We ran DFT (r2SCAN) on orthorhombic Pt2Ni3Cu2Al7 [No. 38] and found that its density of states within about 0.4 eV of the Fermi level is 0.255 states/eV per atom.